- alpha-NiS in P6_3/mmc, no. 194: r2SCAN+rVV10 N(E) within ~0.4 eV of E_F 0.716 states/eV per atom
- SbAsSSeI2 in Pm, no. 6, superlattice with 1/1 periodicity: optB88-vdW conduction-band effective mass 0.27 m0
- WSeTe, sheet, two layers, parallel, Te over a hollow: r²SCAN (remark: doubtful) ionization potential (IP) 5.48 eV
- Ni3Co3MoW in P-6m2, no. 187, superlattice with 1/1 periodicity: PBE volumetric mass density 11.22 g/cm3, mean nearest-neighbor separation 2.515 Å, a-axis length 5.101 Å, unit-cell parameter c 4.153 Å, mean Co–neighbor distance (12 nearest neighbors) 2.546 Å, mean Ni–neighbor distance (12 nearest neighbors) 2.545 Å
- Y2Te2Se, sheet, two layers, turned 180°, Te over Y: PBE+D3(BJ) bilayer E_bind per unit area 0.365 J/m2
- VSiC2 in P63mc: PET-MAD-S 1.6 (machine-learned potential) compression modulus 218 GPa
- AlBNP in P3m1, no. 156: PBEsol formation energy per atom -0.82 eV/atom
- CuPt in P4/mmm, 1 + 1 superlattice: AM05 (remark: doubtful) N(E) within ~0.4 eV of E_F 0.875 states/eV per atom
- VTaCN in P3m1, no. 156: LDA N(E) within ~0.4 eV of E_F 0.607 states/eV per atom
- InAlN2 in R-3m, no. 166: PBE volumetric mass density 6.580 g/cm3, mean nearest-neighbor separation 2.158 Å, a-axis length 3.103 Å, unit-cell parameter c 15.42 Å, mean Al–neighbor distance (6 nearest neighbors) 2.107 Å
- WO3 in P4/nmm, no. 129: GW (G0W0@PBE) calculated band-gap energy 1.13 eV [experiment: WO3 (P21/c): band gap 2.7 eV (n-type)]
- TaHfSr2O6 in P4/mmm, no. 123, superlattice with 1/1 periodicity: MACE-MPA-0 (machine-learned potential) formation energy per atom -3.26 eV/atom
- NbTiHfN3 in P3m1, no. 156: PET-OMAD-S (machine-learned potential) volume per atom 10.4 Å^3/atom
- Ti2Te2P, two-dimensional crystal, bilayer, 0° twist, Te atop P: r2SCAN+D3(BJ) electron work function 5.02 eV
- TiZrSi2 in Pmn2_1, no. 31: PW91 formation energy per atom -0.83 eV/atom
- MoS2, two-dimensional crystal, parallel bilayer, S-on-S stacking: LDA (VWN)+SOC calculated band-gap energy 1.46 eV